Calculated properties

At the SCAN level, ordered W$_{0.5}$Mo$_{0.5}$N in P6$_{3}$/mmc, hexagonal shows a D(E) averaged from about 0.2 eV below to about 0.2 eV above E$_{F}$ of 0.326 states/eV per atom.
According to DFT-PBEsol, strontium zirconate in Imma, orthorhombic ([010]–[001] shear strain: +2.4%) has a mean NN distance of 2.164 Å, a distance from zirconium to the closest atom in its first coordination shell of 2.084 Å and a longest center-to-vertex distance in the Zr coordination polyhedron of 2.096 Å.
At the r2SCAN+rVV10 level, SnZnO$_{2}$ in P4mm, tetragonal shows a cell volume per atom of 16.6 Å³/atom.
According to DFT (r2SCAN), Pb3Si5 in Amm2 has a cell volume per atom of 26.8 Å³/atom.